When an In atom (with a share of the trapped electrons; neighbours O at 2.21 and 2.41 Å; nearest metal Zn at 3.42 Å; 3.1 Å from the defect) at interstitial H (charge -1; as a hydroxyl; nearest metals Ga at 2.4 Å, In at 2.5 Å, In at 2.7 Å, In at 2.9 Å and In at 3.1 Å) in InGaZnO₄ in the amorphous state is calculated with r2SCAN (remark: a learned potential made the glass; metals trap two of the electrons, and in HSE06 such forms are almost never as stable as charge +1; includes a lasting rearrangement of the glass), the gain of s electrons in the atom's sphere (relative to the same atom without the defect) is 0.41.
When one impact of a neutral 25 eV Ar atom on amorphous SiO₂ surface with a free OH density of 1.4 nm⁻² (incident along the normal, aimed at a point 0.1 Å from the middle of the widest gap between the top atoms, on a line that passes 0.78 Å from O 3.4 Å below the top and 1.48 Å from Si 3.7 Å below the top, slab at 0 K, depths below the host's highest atom, negative above it) is calculated with r2SCAN molecular dynamics (remark: the total energy wasn't well conserved; one trajectory, not a mean; a learned potential made the glass), the kinetic energy of the projectile (at 1.2 fs) is 25.03 eV, the kinetic energy of the projectile (at 7.1 fs) is 24.97 eV, the kinetic energy of the projectile (at 13 fs) is 24.60 eV, the kinetic energy of the projectile (at 19.1 fs) is 22.72 eV, the kinetic energy of the projectile (at 25.6 fs) is 15.52 eV and the kinetic energy of the projectile (at 27.1 fs) is 13.55 eV.